Simulation summary

HSE06 on r2SCAN geometries gives an O atom (bonded to 1 In, 1 Ga and 1 Zn; 3.04 Å from the defect) at an O vacancy (charge 0; the missing O was bonded to 1 In, 1 Ga and 2 Zn; nearest metals Ga at 1.6 Å, Zn at 1.9 Å, Zn at 2.5 Å, In at 2.5 Å and Ga at 3.5 Å) in a-InGaZnO4 model prepared by cooling at 3 K/ps (remark: such values missed their lab check; a learned potential made the glass) a nuclear quadrupole coupling constant C_Q of ¹⁷O of 5.87 MHz.